Computed values

PET-OMAD-S (machine-learned potential) predicts that LaSc3Lu4S12 (space group Pm, no. 6) has a formation enthalpy of -1.85 eV per atom.
PBEsol gives the (100) surface of RuPtNi2 (space group I-4m2) (3.6 Å film) a DOS near E_F (about ±0.2 eV) of 1.742 states/eV per atom, a spin polarization ratio near the Fermi energy of -7.01 % and a largest local magnetic moment (spin contribution) of 0.543 μB.